trigonal MgBeSe2 (magnesium beryllium selenide) (P3m1), (11-20) facet, 7.8 Å thin film by PBEsol+D3(BJ) => conduction band minimum below the vacuum level 3.03 eV
Sr2Sc2O5 (C2/m), (010) surface, 6.2 Å film by DFT-HSE06 => conduction band minimum below the vacuum level 1.05 eV